Calculated properties

GaBP₂ (P-4m2, no. 115), on the lattice of AlBP2 by WC -> calculated VBM–CBM gap 0.2 eV
lutetium phosphate (P6₄22, no. 181) by DFT (PBEsol) -> calculated VBM–CBM gap 5.3 eV; vs lab value: LuPO4 (I41/amd): band gap 8.27 eV (approximate value)
GeSi₂O₆ (C2, no. 5), +1.5% biaxial strain in the (010) plane by DFT (PBE) -> calculated VBM–CBM gap 4.3 eV
Mg3CTe (Pm-3m) by HSE06@PBE -> calculated VBM–CBM gap 1.5 eV
Mg₂HfZrO₆ (P4/mmm, no. 123) by DFT (PBEsol) (remark: doubtful) -> calculated VBM–CBM gap 0.7 eV
molybdenum ditelluride, ultrathin sheet, +4.5% uniaxial strain in its plane, at right angles to a shortest lattice vector by HSE06@PBE -> calculated VBM–CBM gap 1.5 eV
ordered In₀.₂Al₀.₈P (R3m, no. 160) by DFT (PBE) -> calculated VBM–CBM gap 1.2 eV
tetragonal lead titanate by r2SCAN0 -> calculated VBM–CBM gap 4.2 eV
MgZnSi₂O₆ (R3, no. 146) by PW91 -> calculated VBM–CBM gap 4.7 eV
TaAg₃ (Pm-3m, no. 221), +3% uniaxial strain along [111], other dimensions held by LAK -> calculated VBM–CBM gap 0.0 eV
Hg4Se3S (P-43m) by rSCAN -> calculated VBM–CBM gap 0.0 eV
ZnIn2SiO6 (P4/mmm) by DFT (PBEsol) -> calculated VBM–CBM gap 0.0 eV